DFT results

NaLi2TaO4 in C2/c / DFT (r2SCAN) / volume: 10 Å3/atom